First-principles data

| Formula | Symmetry | Case | Theory | Remark | ΔE_sub [eV] |
|---|---|---|---|---|---|
| InN₃ScY | P2/m | P_N (next to 3 In, 1 Sc and 2 Y), sublattice concentration 1/12 | HSE06 | - | 1.83 |
| InZn₁₅ | P6̄m2 | Au_Zn (site 3 of 5), sublattice concentration 1/45 | HSE06 | - | -0.71 |
| Cs₂I₆ScTl | R3̄ | Se_I, sublattice concentration 1/18 | TPSS | doubtful: it includes the strain energy of another functional's geometry | 1.47 |
| SnGeTe2 | - | Sb substituting for Te (5-fold site) in a sheet, 1 in 18 | HSE06 | doubtful: it includes the strain energy of another functional's geometry | 1.07 |
| B₆CLi | Amm2 | Be_Li, sublattice concentration 1/8 | MACE-MPA-0+D3(BJ) (machine-learned potential) | - | 1.77 |
| Bi₂O₁₀Se₃ | C2/c | Te_Se (4-fold site), sublattice concentration 1/6 | r2SCAN | doubtful | 0.10 |
| As₂Ga₄InP₃ | I4̄m2 | Ge_As, sublattice concentration 1/6 | SevenNet-l3i5 (machine-learned potential) | - | 0.76 |
| M'-yttrium tantalate | - | Sn_Ta, sublattice concentration 1/4 | r2SCAN+D3(BJ)-ATM | doubtful: it includes the strain energy of another functional's geometry | 7.23 |
| stannite CdCu₂GeTe₄ | - | Sn_Cd, sublattice concentration 1/5 | PBEsol | doubtful | 0.92 |
| Al₂BInP₄ | C2 | Ga_B, sublattice concentration 1/6 | r2SCAN+SOC | - | -2.28 |
| Na2NiGaF7 | Imma | Cd substituting for Na (site 1 of 2), 1 in 8 | PBEsol | not the ground state | 3.55 |
| Cu₃Sn | P6₃/mmc | Ir_Cu, sublattice concentration 1/18 | r2SCAN | doubtful | -0.03 |
| wurtzite magnesium selenide | P6₃mc | Sb_Mg, sublattice concentration 1/24 | HSE06 | - | 4.31 |
| Pb4SeTe3 | Pmmm | Ga substituting for Pb (site 2 of 3), 1 in 16 | r2SCAN | doubtful | 1.15 |
| MgLaZn | P31m | Ni substituting for Zn (next to 6 La and 3 Mg), 1 in 9 | PBEsol | - | 0.12 |
| Au3Cu | Pm-3m | Hf substituting for Au, 1 in 24 | r2SCAN+D3(BJ)-ATM | - | -1.18 |